Hf adatom on a free-standing 1H-MoS₂ monolayer with a V_S2 column vacancy (top and bottom S of the same column missing), in its adsorbed configuration
functional: r²SCAN+rVV10
Bader effective charge of Hf, positive for electron loss: 1.33 e
Hirshfeld magnetic moment of Hf: 0.00 μ_B
total magnetic moment: 0 μ_B
shortest Hf–Mo interatomic distance: 2.64 Å

Ir(cyclo[CCH2CH2CHCHCH2CH2CH])(acac) adsorbed on Ir(111), acac: acetylacetonate
functional: optB88-vdW//rev-vdW-DF2
remark: the same calculation in rev-vdW-DF2 missed its lab check
formation energy relative to Ir(s), CH₄(g), H₂O(g) and H₂(g): 10.94 eV

β-Si₃N₄, B_Si-B_Si, charge -1, spin 1/2, about Cs symmetry, nucleus: N with 1 B at 1.60 Å and 2 Si at 1.73 Å, 2.7 Å from the atom with the most spin, mean of 2 alike
functional: DFT-HSE06
p contribution to the site's PAW-sphere spin magnetisation: 0.011 electrons

MgO [Fm3̄m, #225], Mnᵢ center
functional: DFT-r2SCAN
Mn–O nearest-neighbour bond length for charge +3: 1.86 Å
Mn–O nearest-neighbour bond length for charge +1: 1.84 Å
Mn–O nearest-neighbour bond length for charge 0: 1.84 Å

Y₂O₃ bulk phase [Ia-3], etch reaction 1/2 Y2O3(s) + 3 HCl(g) + TMEDA(g) → YCl3(TMEDA)(g) + 1.5 H2O(g) (TMEDA = tetramethylethylenediamine)
functional: ωB97M-V//r²SCAN+rVV10
remark: only r2SCAN+rVV10 has a lab check's verdict
overall energy of reaction per atom etched: -1.25 eV

bare TiN(100), MoOF4 adsorbed on a full inhibitor layer of bis(dimethylamino)dimethylsilane (bound by SiMe2(NMe2)2 → SiC4H12N* + C2H6N*; 1.1 per nm²), less one molecule per cell,, 1.78 nm² cell
functional: optB88-vdW//r²SCAN+rVV10
remark: not checked against measurements; its electronic state is in doubt
non-dissociative adsorption energy (negative if bound): -4.95 eV

the gas-phase reaction TeMe(vinyl) → TeMe + vinyl
functional: ωB97M-V//PBE0-D3(BJ) in PySCF
remark: not checked against measurements; spin-orbit coupling is treated only roughly
bond dissociation energy at 298 K (as an enthalpy): 253.5 kJ mol⁻¹

monoclinic HfO₂, Rhᵢ center, defect charge of -1
functional: DFT-r2SCAN
remark: such values missed their lab check, which had only other elements; the frozen core may make Hf's shifts 10 to 20% too large
ΔEB(Hf 4f) relative to the perfect crystal (initial state, mean of 2 atoms 2.6 Å from the defect centre): -0.40 eV
Hf 4f binding energy shift from the defect-free crystal in the initial-state approximation, for one atom 2.7 Å from the defect centre (lower value of 2 site types at this distance): -0.43 eV
initial-state Hf 4f core-level shift (CLS, binding-energy scale) from pristine bulk for one atom in the shell 2.7 Å from the defect center, higher in value of the shell's 2 site classes: -0.21 eV
initial-state Hf 4f core-level binding energy shift relative to the pristine crystal for an atom 2.8 Å from the defect center: -0.34 eV
initial-state Hf 4f core-level binding energy shift relative to the pristine crystal for an atom 2.9 Å from the defect center: -0.04 eV
initial-state Hf 4f core-level binding energy shift relative to the pristine crystal for an atom 4.9 Å from the defect center: -0.36 eV

2×1-reconstructed Si₀.₅Ge₀.₅(100) surface, one H per dimer atom, etch step (*Ge)(*GeH)(*Si)SiH + HF(g) → (*Ge)(*Si)SiHF + *GeH2 (HF breaking the Si-Ge dimer bond), reactant-state bonds at one Si centre: r(Si–H) = 1.49 Å, r(Si–Si) = 2.36 Å, r(Si–Ge) = 2.40/2.45 Å, cell area = 1.22 nm²
functional: transition-state theory on r²SCAN+rVV10
remark: this method missed its lab check on barriers; one random arrangement of the alloy
log10 of the reaction rate per free site (s⁻¹) from the gas at 1 Torr and 25 °C: -16.9
log10 of the reaction rate per free site (s⁻¹) from the gas at 1 Torr and 250 °C: -8.2
log10 of the reaction rate per free site (s⁻¹) from the gas at 1 Torr and 600 °C: -3.4
base-10 logarithm of the forward rate constant in s⁻¹ at 25 °C, with the adsorbed state as the initial state: -11.4
base-10 logarithm of the forward rate constant in s⁻¹ at 250 °C, with the adsorbed state as the initial state: -1.3

Ru(CH2CHCHCH2)(PhEt) adsorbed on Ru(10-15), PhEt: ethylbenzene
functional: RPBE//rev-vdW-DF2
remark: the same calculation in rev-vdW-DF2 missed its lab check on binding energies
harmonic Gibbs free energy of adsorption at 10 Pa and 200 °C: -0.53 eV
harmonic Gibbs free energy of adsorption at 10 Pa and 300 °C: -0.25 eV
harmonic Gibbs free energy of adsorption at 10 Pa and 400 °C: 0.02 eV

amorphous SiO₂ with 4.1×10¹⁴ OH/cm², reaction C4H10O3P* + H2 → BuPO3H2 + H* at a full inhibitor layer of butylphosphonic acid (bound by BuPO3H2 + OH* → PC4H10O3* + H2O; 3.4 per nm²), 1.45 nm² supercell, gas pressure 10 Pa
functional: transition-state theory on r²SCAN+rVV10
remark: this method missed its lab check on layers' densities and losses; one patch of a glass that a learned potential made; the slab has a lower form
Arrhenius activation energy of the reaction from the adsorbed state at 250 °C: 1.36 eV
log10 of the forward prefactor in s⁻¹ at 250 °C, with the adsorbed state as the initial state: 9.2
lg(k/s⁻¹) for the reaction starting from the adsorbed state, 250 °C: -3.9
common logarithm of the rate coefficient for the reverse process (per second) at 250 °C: 5.7
Ea for desorption of the gaseous product (Arrhenius, 250 °C): 1.23 eV
log10 of the frequency factor for desorption of the gaseous product in s⁻¹ at 250 °C: 19.4

near-interfacial V_O defect with one Cl atom added, a-HfO₂ on a-In₃GaZn₂O₈, 0.5 Å deep in a-In₃GaZn₂O₈, measured from interface 1
functional: HISS
remark: one site in one model; shallow levels aren't counted
charge state stable throughout the band gap of amorphous In₃GaZn₂O₈: 1 e

clean Cu(111), reaction HCOOH → O2CH* + H* (by O-H scission), 0.88 nm² surface unit cell
functional: RPBE//r²SCAN+rVV10
remark: not checked against measurements
E(adsorbed products) − E(separated reactants): 0.05 eV

the gas-phase dissociative ionization e⁻ + TiF4(SMe2) → TiF4⁺ + Me2S + 2 e⁻
functional: r²SCAN-D4//ωB97X-D3(BJ)
remark: not checked against measurements
thermodynamic threshold energy at 0 K: 14.89 eV

CaCu [P21/m], r2SCAN structure, axes b < a < c
functional: PBEsol + Boltzmann transport with a constant mean free path
remark: the same calculation in r2SCAN missed its lab check; so anisotropic that a polycrystal's value can lie far from the mean
apparent carrier concentration from the magnitude of the mean Hall coefficient at 295 K: 1.80 ×10²² cm⁻³
Hall mobility per nanometre of carrier mean free path (T = 295 K): 1.87 cm2/V·s

O interstitial defect in a low-density amorphous InGaZnO₄ network (5.24 g cm⁻³), at a site where it rests at charge 0 as a peroxide ion, with O bonded to Ga at 1.87 Å, Zn at 2.11 Å, and O bonded to Ga at 1.91 Å, In at 2.54 Å
functional: HISS
remark: a learned potential made the glass; not checked against measurements, and a related check on crystals missed; a single hole may be bound too weakly; one site in one model; a lower form of another sort isn't counted
(0/−) level's depth below the conduction band minimum: 1.15 eV
(−/2−) level's depth below the conduction band minimum: 2.16 eV
acceptor ionization energy (0/−): 2.07 eV
(−/2−) level relative to the valence band maximum: 1.06 eV